DFT results

AlF* + H* -> Al* + HF* on NiAl(110) (Al/Ni termination) / RPBE//rev-vdW-DF2 (remark: no saddle was found on the path; the top lies below the separated reactants or products) / energy barrier of the proposed pathway from the isolated adsorbed reactants 2.24 eV
the reaction AlCl* + H* → Al* + HCl* on Mo(321) / rev-vdW-DF2 (remark: this method missed its lab check; no saddle, and the path may rise further; the top lies below the separated reactants or products) / energy barrier of the proposed pathway from the isolated adsorbed reactants 1.96 eV
the reaction CH3C(O)O* + O* → CH2C(O)O* + OH* on Cu(111) / rev-vdW-DF2 (remark: this method missed its lab check; no saddle was found on the path) / energy barrier of the proposed pathway from the isolated adsorbed reactants 1.06 eV
surface reaction ScBr₃(ads) + H(ads) → ScBr₂(ads) + HBr(ads) on Al/Sc-terminated Al₃Sc(111) / optB88-vdW//rev-vdW-DF2 (remark: the same calculation in rev-vdW-DF2 missed its lab check; no saddle, and the path may rise further; the top lies below the separated reactants or products) / energy barrier of the proposed pathway from the isolated adsorbed reactants 2.52 eV